DFT results

| formula | case | method | remark | result |
|---|---|---|---|---|
| methyl-functionalized amorphous SiO₂ (model of SiOCH) with 2.8 Si-CH₃/nm² and 1.4 OH/nm² | H2 adsorbed on a full inhibitor layer of acetic acid (bound by AcOH + OH* → C2H3O2* + H2O; 0.7 per nm²), cell footprint 1.45 nm² | transition-state theory on ωB97M-V//r2SCAN+rVV10 | r2SCAN+rVV10 missed its lab check on layers' densities and losses; one patch of a glass that a learned potential made; the slab may have a lower form | log10 of the molecular desorption rate constant in s⁻¹ at 150 °C 12.5; log10 of the molecular desorption rate constant in s⁻¹ at 250 °C 12.5; log10 of the molecular desorption rate constant in s⁻¹ at 350 °C 12.5; log10 of the molecular desorption rate constant in s⁻¹ at 450 °C 12.4 |
| bare W(110) slab | tetrakis(dimethylamido)hafnium adsorbed on a full inhibitor layer of butanethiol (bound by BuSH → C4H9* + S* + ½ H2; 2.7 per nm²), less one molecule per cell,, cell footprint 1.48 nm² | transition-state theory on rev-vdW-DF2//r2SCAN+rVV10 | not checked against measurements; the inhibitors move aside, over an unknown barrier; with estimated vibrations | log10 of the molecular desorption rate constant in s⁻¹ at 150 °C 11.3 |
| bare Cu(111) slab | tricarbonyl(trimethylenemethane)ruthenium adsorbed on a full inhibitor layer of CF3COOH (bound by CF3COOH → C2O2F3* + ½ H2; 6.1 per nm²), less one molecule per cell,, cell footprint 1.48 nm² | transition-state theory on rev-vdW-DF2//r2SCAN+rVV10 | not checked against measurements; with estimated vibrations | log10 of the molecular desorption rate constant in s⁻¹ at 150 °C 12.6 |